Task: estimate the PBEsol at r2SCAN's lattice result for Be on Si's site next to interstitial O in 4H-SiC (space group P63mc) (4H polytype, charge -1, Cs symmetry).
Answer: bond length r(O–C) in the defect centre 1.360 Å and bond length r(Be–O) in the defect centre 1.758 Å